DFT results

polar dissociation of an isolated C6F14 molecule to CF3CF2CF2CF2CF2CF2⁺ and F⁻ by electron impact, parent molecule: perfluorohexane by PBE0-D3(BJ)//ωB97X-D3(BJ) (remark: not checked against measurements) => thermochemical threshold at 0 K 10.83 eV
orthorhombic antipolar polymorph of ZrO2 with Pbca symmetry, clamped to the polar phase's (111) plane at -2% biaxial strain, in its own lowest orientation by r2SCAN+rVV10 => effective coordination number of zirconium 6.8, mean bond length of zirconium atoms 2.136 Å, effective coordination number of oxygen 3.4, mean bond length of oxygen atoms 2.134 Å
the gas-phase ion-pair formation e⁻ + GaF2(NH2) → GaF2⁻ + NH2⁺ + e⁻ by B2GP-PLYP-D3(BJ)//ωB97X-D3(BJ) (remark: not checked against measurements) => thermochemical threshold at 0 K 11.96 eV
hydroxyl-terminated monoclinic HfO2(-111) with 2.3 terminal and 2.3 bridged OH per nm², gain peak (mostly the antisymmetric C-H stretch of CH3 bonded to N) in the infrared difference spectrum (after less before, reacting groups only, field normal to the surface, 20 cm-1 line width) of the step O-H* + SiMe2(NMe2)2 → O-SiMe2(NMe2)* + HNMe2, 1.3 nm² cell by r2SCAN+rVV10 (remark: such values missed their lab check in r2SCAN+rVV10; the product may have lower forms) => band position (harmonic approximation) 3049 1/cm
alpha-alumina, nitrogen-for-oxygen substitution paired with a fluorine-for-oxygen substitution (N_O–F_O), charge 0, C1 symmetry by HSE06 at r2SCAN's lattice => average distance between the defect N atom and 4 neighboring Al atoms 1.859 Å, average distance between the defect F atom and 2 neighboring Al atoms 1.893 Å
low-density amorphous InGaZnO4 (5.24 g/cm³), O atom (bonded to 1 In and 2 Zn; 3.60 Å from the defect) at an O vacancy (charge 0; the missing O was bonded to 1 Ga and 3 Zn; nearest metals Ga at 1.6 Å, Zn at 1.7 Å, Zn at 2.5 Å, Zn at 2.6 Å and Zn at 3.7 Å) by r2SCAN (remark: such values missed their lab check; a learned potential made the glass) => nuclear quadrupole coupling constant C_Q of ¹⁷O 3.78 MHz, asymmetry η_Q of the quadrupole coupling tensor 0.39
the gas-phase reaction Mg(Me-amd)2 + H2O → Mg(OH)(Me-amd) + HMe-amd, Me-amd: N,N'-dimethylacetamidinato by transition-state theory on CCSD(T)//PBE0-D3(BJ) (remark: not checked against measurements; the saddle lies below the separated products; the reactants first form a complex; the barrier from the reactants' complex may be much higher) => log10 of the pseudo-first-order rate constant in s⁻¹ at 100 Pa of co-reactant and 200 °C 3.5, log10 of the pseudo-first-order rate constant in s⁻¹ at 100 Pa of co-reactant and 300 °C 4.6, log10 of the pseudo-first-order rate constant in s⁻¹ at 100 Pa of co-reactant and 400 °C 5.0
amorphous In-Ga-Zn oxide (In:Ga:Zn = 2:1:3), Zn atom (bonded to 5 O; to 4 O without the defect; 3.95 Å from the defect) at interstitial H (charge +1; as a hydroxyl; nearest metals Zn at 2.3 Å, Zn at 2.4 Å, Ga at 2.5 Å, In at 2.9 Å and In at 2.9 Å) by LAK on r2SCAN geometries (remark: such values missed their lab check; a learned potential made the glass) => ⁶⁷Zn NQCC (C_Q) -9.7 MHz
splitting of the Si–N linkage of Si(OSiH3)2(OH)-NHSiH3 (a molecular model of silicon oxynitride) by the OH⁻ anion in aqueous media, 3 further explicit waters, etchant at 1 mol/L, associative path by PBE0-D3(BJ)/SMD//B3LYP-D4 (remark: this method missed its lab check; the change with temperature is unreliable; ωB97M-V's Si-N barriers are far below those from measured etch rates) => log10 of the Eyring rate constant per bond (s⁻¹) at 80 °C and 1 M etchant 4.9
the reaction cyclo[CH(SiH2)CHCHCHCH]* → cyclo[CH(SiH)CHCHCHCH]* + H* on Co/Si-terminated CoSi2(110) by rev-vdW-DF2 (remark: not checked against measurements) => reaction energy for separately adsorbed reactants and products 0.05 eV
the reaction W(cyclo[CCHCHCHCH])* → W* + cyclo[CCHCHCHCH]* on W(110) by harmonic transition-state theory on optB88-vdW//rev-vdW-DF2 (remark: the same calculation in rev-vdW-DF2 missed its lab check on barriers; no saddle, and the path may rise further) => log10 of the forward rate coefficient in s⁻¹ at 200 °C 7.8, log10 of the forward rate coefficient in s⁻¹ at 300 °C 8.6, log10 of the forward rate coefficient in s⁻¹ at 400 °C 9.1, lg(k_rev/s⁻¹) at 300 °C, site-normalised, unit coverages 9.3
amorphous In-Ga oxide (In:Ga = 3:1), Ga atom (bonded to 4 O; 3.91 Å from the defect) at interstitial H (charge -1; as H on metal; nearest metals In at 1.8 Å, In at 1.9 Å, Ga at 3.1 Å, In at 3.2 Å and In at 3.4 Å) by r2SCAN (remark: not checked against measurements; a learned potential made the glass; usually not the lowest form at this charge; includes a lasting rearrangement of the glass; without the cell's charged background, about 0.2 eV higher per unit of positive charge; with the core hole its sign may differ) => initial-state gallium 1s core-electron binding energy minus its mean value in the film without defects -0.20 eV, Ga 1s binding energy shift without final-state effects, relative to the same atom in the absence of the defect -0.25 eV
aluminum nitride (P63mc, hexagonal), wurtzite structure, in shear on (0001) along [2-1-10], other stresses relaxed by r2SCAN => shortest Al–N bond length at peak stress among bonds present in the unstrained crystal 1.86 Å, maximum Al–N bond length at peak stress (bonds as defined in the unstrained crystal) 1.95 Å
B2 AuCd (Pm-3m, cubic) by r2SCAN (remark: not checked against measurements; the lattice has imaginary phonons at 295 K in one or more functionals) => open-sheet share of the Fermi surface area 88 %, closed hole pockets, proportion of FS area 12 %
loss of Br⁻ from MgBr(NH2) on gas-phase electron attachment to leave neutral Mg(NH2) by ωB97M-V//ωB97X-D3(BJ) (remark: not checked against measurements) => thermochemical threshold at 0 K 1.02 eV
polar orthorhombic (Pca21) ZrO2 with Sn on 12.5% of the cation sites, stress-free, one quasi-random Zr28Sn4O64 cell by PBEsol (remark: not checked against measurements) => B_H 170 GPa, Hill-averaged shear modulus 96 GPa
polar orthorhombic (Pca21) ZrO2 with Ce on 6.25% of the cation sites, (111) film at -3% biaxial strain, one quasi-random Zr30Ce2O64 cell, uniform polarization reversal with oxygen crossing the cation planes, through Pbcm by LDA (remark: the same calculation in r2SCAN+rVV10 missed its lab check; real films switch at far lower fields) => homogeneous-switching coercive field from the path's steepest slope, forward 13.2 MV/cm, theoretical intrinsic coercivity from the steepest slope of the polarization-reversal path, backward 12.3 MV/cm
surface reaction cyclo[C(CH2CH3)(SiI3)CHCHCHCH](ads) → EtCp(ads) + SiI3(ads) on NiSi2(111) with Si termination by rev-vdW-DF2 (remark: not checked against measurements) => reaction energy for separately adsorbed reactants and products -1.16 eV
alpha-quartz silica, germanium-for-silicon substitution paired with an arsenic-for-silicon substitution (Ge_Si–As_Si), charge 0, spin 1/2, about C1 symmetry, nucleus: O with 1 Ge at 1.75 Å and 1 As at 1.86 Å, 1.86 Å from the atom with the most spin by PBEsol on HSE06 geometries (remark: this charge is never the stable one) => ¹⁷O hyperfine coupling (A_xx + A_yy + A_zz)/3 -79.2 MHz, oxygen-17 anisotropic hyperfine constant b, defined by A∥ = a + 2b -46.8 MHz, ¹⁷O quadrupolar coupling constant C_Q 6.60 MHz, ∫(ρ↑ − ρ↓) dV over the atom's Voronoi cell 0.280 electrons
gaseous Cu(OMe)2, name: dimethoxocopper by ωB97X-D3(BJ) => zero-point energy E_ZP 2.256 eV
gas-phase reaction SiH3(NMe2) + HF → SiH2F(NMe2) + H2 by PBE0-D3(BJ) => reaction enthalpy at 298 K -134.3 kJ/mol, entropy of reaction at 298 K and 1 bar -28 J/(mol K)
gas-phase reaction Ti(iBu)4 → TiH(iBu)3 + Me2C=CH2 by transition-state theory on ωB97M(2)//ωB97M-V (remark: not checked against measurements; the saddle lies below the separated products) => log10 of the high-pressure-limit rate constant in s⁻¹ at 200 °C 0.0, log10 of the high-pressure-limit rate constant in s⁻¹ at 300 °C 2.2, log10 of the high-pressure-limit rate constant in s⁻¹ at 400 °C 3.8
nickel monoaluminide (Pm-3m, cubic), surface step running in the [011] direction on the (100) facet with aluminum termination, unreconstructed, one layer high, from the vicinal (5 -1 1) surface with terraces 10.1 Å wide, lowest-energy edge termination in PBEsol at midway chemical potentials, whose least coordinated atom is Al with 7 neighbours, with 1 fewer Al atom per period than the crystal and its terraces would have, for the Ni atom with 12 neighbours within 2.98 Å by PBEsol => outward relaxation perpendicular to the vicinal surface relative to the bulk-terminated position 0.02 Å, average relative bond-length change Δd/d_bulk -0.7 %, centroid of the occupied d-projected DOS with respect to E_F -2.30 eV
gaseous CoO, name: cobalt monoxide by CCSD(T)//ωB97X-D3(BJ) (remark: not checked against measurements) => VIE 8.69 eV, adiabatic ionization energy (AIE) 8.69 eV, electron affinity (vertical) 1.52 eV
tantalum (Im-3m, cubic), substrate-free layer, 1.15 nm thick, parallel to the (111) plane, 12 atomic layers by RPBE on rescaled r2SCAN geometries (remark: this method missed its lab check on elements' work functions) => electron work function 3.72 eV
gas-phase dissociation Mo(O)EtCl → Mo(O)Et + Cl by B2GP-PLYP-D3(BJ)//ωB97X-D3(BJ) (remark: not checked against measurements; a ground state's spin is unsure) => bond dissociation energy at 0 K 4.78 eV
Sc-site Cu at the [001] symmetric tilt Σ5 (210) boundary in the L1₂ intermetallic Al3Sc, one solute atom per 1.12 nm² by PBEsol (remark: not checked against measurements) => free-surface minus interface segregation energy per solute atom (Rice-Wang, negative = embrittling), with the solute at its as-cleaved surface site 0.48 eV
bcc Mo Σ3 (111)[1-10] symmetric tilt GB with O at the boundary, interstitial, 1.45 solute atoms per nm² by LAK + Landauer transport (remark: the same calculation in r2SCAN missed its lab check on pure metals' clean boundaries; may not be converged) => additional specific resistance due to the solute 0.054 fΩ m², areal resistance 0.858 fΩ m², 1 − T̄ (T̄ = mean electron transmission probability) 49.9 %, Landauer–Büttiker conductance per unit area 0.5815 ×10¹⁵ S/m²
(001)-oriented polar orthorhombic ZrO2 (space group Pca2_1) between short-circuited (0001)-oriented titanium electrodes, 8 cation planes thick, hcp Ti strained to fit the film, abrupt single-domain model, polarization counted from cubic fluorite by PBEsol on r2SCAN+rVV10 geometries (remark: the same calculation in HSE06 missed its lab check; the film became distorted at an interface) => electron Schottky barrier height with polarization pointing away from the interface 0.56 eV, Φ_n (P pointing toward the interface) 0.51 eV, Schottky barrier for holes Φ_Bp (P away from the contact) 3.27 eV, Φ_p (P pointing toward the interface) 3.32 eV
Al1 Cu1 (C2/m, monoclinic), nitrogen interstitial (N_i), cell with β = 125° by PBEsol + defect scattering theory (remark: not checked against measurements) => orientationally averaged specific residual resistivity (dilute limit) 16.9 μΩ cm per at.%
amorphous gallium zinc oxide with an atomic Ga:Zn ratio of 1:2, Zn atom (with a share of the trapped electrons; neighbours O at 1.94, 2.03 and 2.07 Å; nearest metal Zn at 2.59 Å; 4.35 Å from the defect) at interstitial H (charge -1; as a hydroxyl; nearest metals Zn at 2.3 Å, Zn at 2.4 Å, Ga at 2.6 Å, Ga at 2.6 Å and Ga at 2.9 Å) by r2SCAN (remark: a learned potential made the glass; metals trap two of the electrons, and in HSE06 such forms are almost never as stable as charge +1) => Δn_s in the atomic sphere relative to the same atom without the defect 0.06
Ta at the Σ3(112)[1-10] symmetric tilt GB in fcc Cu, substituting for Cu, 3.19 solute atoms per nm² by r2SCAN => minimum Ta-Cu distance 2.53 Å, Ta solute Bader net charge 1.16 e, additional expansion perpendicular to the boundary plane vs. the clean boundary 0.13 Å